Simulation summary

* Rb2BiReO6 in R3m: r2SCAN, of the electrons alone, at long wavelengths real part of the refractive index 1.746, birefringence δ 0.114
* Li2CuSn2 in P-3m1: r2SCAN solar absorptance of a flat surface 44 %, localized surface plasmon resonance quality factor −ε_1/ε_2 at 633 nm 0.00, reflectance (633 nm) 31 %, luminous transmittance in daylight (10 nm film) 47 %, reflectance contrast between polarisations at 633 nm 8 points, ratio of the second-largest to the largest principal plasma energy 1
* CeOsPN in P4/nmm: r2SCAN volume 16 Å³ per atom
* tetragonal inverse spinel magnesium orthostannate, temperature: 300, bands: hse06, carriers: electrons, doping: 19: AMSET (r2SCAN's bands fitted to HSE06's, with spin-orbit coupling) electron mobility at 300 K (AMSET) 226 cm² V⁻¹ s⁻¹, AMSET electron mobility along the second-best axis at 300 K 230 cm² V⁻¹ s⁻¹, relative contribution of polar optical phonons to electron scattering in the pure crystal at 300 K 97 %, Fröhlich scattering rate for electrons in the pristine material at 300 K 21.6 per ps, μ_e (n = 10¹⁹ cm⁻³, 300 K, AMSET) 109 cm² V⁻¹ s⁻¹, electrical conductivity σ calculated with AMSET for 10¹⁹ cm⁻³ electron doping at 300 K 174 S/cm